First-principles data

Calculations on an O atom (bonded to 1 In, 1 Ga and 1 Zn; 3.16 Å from the defect) at an O vacancy (charge +2; the missing O was bonded to 1 In, 2 Ga and 1 Zn; nearest metals Ga at 2.1 Å, Ga at 2.2 Å, In at 2.5 Å, Zn at 2.8 Å and Ga at 3.7 Å) in low-density non-crystalline InGaZnO4 (mass density 5.53 g/cm³) with HSE06 on r2SCAN geometries (remark: such values missed their lab check; a learned potential made the glass) yield an electric quadrupole coupling constant C_Q of the O-17 nucleus of 5.68 MHz.